Calculated properties

Ir$_5$FeW$_4$ (P4/mmm, #123) | r2SCAN with spin–orbit coupling | m$_{orb}$(Fe) for M ∥ c: 0.081 μB
sulvanite NbCu$_3$S$_4$ (P$\bar{4}$3m, #215), Nb-site Mn | r2SCAN with HSE06 band edges (remark: further charges may be stable) | (2−/1−) defect level below the bottom of the conduction band: 0.13 eV